Calculated properties

crystal, symmetry, case, theory, substitutional energy [eV]
Mg15Y, P-6m2, "Cu atom occupying a Mg lattice site (Cu_Mg) (site 1 of 5), 1 out of 45", HSE06, 0.30